compound & space group & method & enthalpy of formation [eV atom⁻¹] & experimental value \\
\hline
strontium diiodide & #62 & r2SCAN+rVV10 & -1.92 & SrI2 (Pbca): formation enthalpy -558.1 kJ/mol (298 K) \\